Calculated properties

crystal & case & theory & remark & result \\
\hline
reaction Ni(acac)2(g) + 2 BH3(g) → Ni(s) + 2 BH2OC(CH3)(CHC(CH3)(O))(g) + H2(g) & acac: acetylacetonate & ωB97M(2) with measured sublimation enthalpies & the same calculation in ωB97M-V missed its lab check & reaction enthalpy ΔH at T = 298 K -3.38 eV \\
β-Si3N4(0001) with NH2 and NH coverages of 6.0 and 6.0 nm⁻² & etch step (*N)2Si(OH)2 + HF(g) → (*N)SiF(OH)2 + *NH (HF breaking the Si-N back bond; once the site has reacted with 1 H2O; the site also has a dative bond to *NH2), periodic slab with a lateral area of 1.50 nm² & HSE06-D3(BJ)//r2SCAN+rVV10 with a ωB97M-V cluster correction & not checked against measurements; includes the relief of any strain from the step before; other bonds change too & E(product) − E(separated reactants) -1.82 eV \\
amorphous In-Ga-Zn oxide (In:Ga:Zn = 2:1:3) & O atom (of a hydroxyl; neighbours In at 2.20 Å (which has 5 O), Zn at 2.26 Å (5 O), In at 2.40 Å (6 O); H at 1.005 Å; 1.0 Å from the defect) at interstitial H (charge +1; as a hydroxyl; nearest metals In at 2.5 Å, In at 2.6 Å, Ga at 2.6 Å, Zn at 2.7 Å and In at 2.7 Å), 1 eV broadening, energy scale calibrated to ZnO's measured peak & r2SCAN with half a core hole & not checked against measurements; a learned potential made the glass & O K-edge σ_abs at peak 1 of 2 0.75 Mb; σ_abs at O K-edge peak 2 of 2 1.65 Mb \\
corundum (aluminum(III) oxide) & defect pair of a Cl substitutional on O and a Ga substitutional on Al, charge +2, spin 1/2, about C1 symmetry, nucleus: Al with 6 O at 1.83 to 1.98 Å, 1.94 Å from the atom with the most spin & r2SCAN on HSE06 geometries & the sign means little, as η is near 1 & e²qQ/h of ²⁷Al 2.43 MHz \\